NpAcBaN4 (I4mm) / DFT (r2SCAN) / nearest neighbours (Np–N): 2.01 Å / nearest neighbours (Ba–N): 2.68 Å / nearest neighbours (Ac–N): 2.70 Å
Zn7Al (Fm-3m) / DFT (r2SCAN) / nearest neighbours (Zn–Al): 2.74 Å / nearest neighbours (Zn–Zn): 2.74 Å
MnZnCu2Te4 (I-42m) / r2SCAN+rVV10 / nearest neighbours (Cu–Te): 2.55 Å / nearest neighbours (Zn–Te): 2.62 Å / nearest neighbours (Mn–Te): 2.64 Å
Sn6Te5Se (C2/m) / r2SCAN+rVV10 / nearest neighbours (Sn–Se): 3.05 Å / nearest neighbours (Sn–Te): 3.13 Å
TiV4Si3 (I4/mcm) / DFT (r2SCAN) / nearest neighbours (Si–Si): 2.35 Å / nearest neighbours (Ti–Ti): 2.35 Å / nearest neighbours (V–Si): 2.50 Å
Fe12SrB6 (R-3m) / DFT (r2SCAN) / nearest neighbours (Fe–B): 2.06 Å / nearest neighbours (Sr–B): 3.11 Å
NH4PdCl3 (P-4m2) / DFT (r2SCAN) / nearest neighbours (N–H): 1.03 Å / nearest neighbours (H–Cl): 2.44 Å / nearest neighbours (Pd–Cl): 2.46 Å
PuIn2NaI6 (R3) / r2SCAN+rVV10 / nearest neighbours (Pu–I): 3.08 Å / nearest neighbours (Na–I): 3.12 Å / nearest neighbours (In–I): 3.47 Å
CaSb3 (C2/m) / r2SCAN+rVV10 / nearest neighbours (Sb–Sb): 2.85 Å / nearest neighbours (Ca–Sb): 3.26 Å
RhMg5 (C2/m) / DFT (r2SCAN) / nearest neighbours (Mg–Rh): 2.66 Å / nearest neighbours (Mg–Mg): 2.96 Å
VCe2RaO5 (Immm) / r2SCAN+U / nearest neighbours (V–O): 2.00 Å / nearest neighbours (Ce–O): 2.38 Å / nearest neighbours (Ra–O): 3.01 Å
Sn2Ag (I4/mmm) / DFT (r2SCAN) / nearest neighbours (Ag–Sn): 3.05 Å
IrRhMnTi (F-43m) / DFT (r2SCAN) / nearest neighbours (Mn–Rh): 2.66 Å / nearest neighbours (Ti–Ir): 2.66 Å / nearest neighbours (Ti–Rh): 2.66 Å
SnNp2Cl8 (C2/m) / r2SCAN+rVV10 / nearest neighbours (Np–Cl): 2.76 Å / nearest neighbours (Sn–Cl): 2.81 Å
Cr5Si (Cmmm) / DFT (r2SCAN) / nearest neighbours (Cr–Cr): 2.48 Å / nearest neighbours (Cr–Si): 2.52 Å
CoGa4Al (I4/mcm) / DFT (r2SCAN) / nearest neighbours (Co–Al): 2.33 Å / nearest neighbours (Co–Ga): 2.57 Å
Mo6W (I4/mmm) / DFT (r2SCAN) / nearest neighbours (Mo–Mo): 2.73 Å / nearest neighbours (W–Mo): 2.73 Å
Fe3Mn (P63/mmc) / DFT (r2SCAN) / nearest neighbours (Fe–Fe): 2.43 Å / nearest neighbours (Mn–Fe): 2.56 Å
RuWVNb (F-43m) / DFT (r2SCAN) / nearest neighbours (Nb–Ru): 2.70 Å / nearest neighbours (Nb–W): 2.70 Å / nearest neighbours (V–W): 2.70 Å
Sn2Al3CuCa3 (P-62m) / DFT (r2SCAN) / nearest neighbours (Cu–Al): 2.75 Å / nearest neighbours (Al–Sn): 2.91 Å / nearest neighbours (Ca–Cu): 2.95 Å
Ca3Zn9In2 (Immm) / DFT (r2SCAN) / nearest neighbours (Zn–Zn): 2.53 Å / nearest neighbours (Zn–In): 2.72 Å / nearest neighbours (Ca–Zn): 3.06 Å
Al3PtHf2 (R-3m) / DFT (r2SCAN) / nearest neighbours (Pt–Al): 2.59 Å / nearest neighbours (Hf–Al): 3.02 Å
AlZn2Ti5 (I4/mmm) / DFT (r2SCAN) / nearest neighbours (Ti–Zn): 2.79 Å / nearest neighbours (Ti–Al): 2.83 Å
Rb6HBr3F2 (C2/m) / r2SCAN+rVV10 / nearest neighbours (Rb–F): 2.90 Å / nearest neighbours (Rb–H): 2.99 Å / nearest neighbours (Rb–Br): 3.30 Å